## Mo2S2SeTe (space group No. 156), -2% [0001] uniaxial strain
PBE+D3(BJ) results
E_strain: 2.058 meV per atom
uniaxial stress σ (positive in tension): -1.605 GPa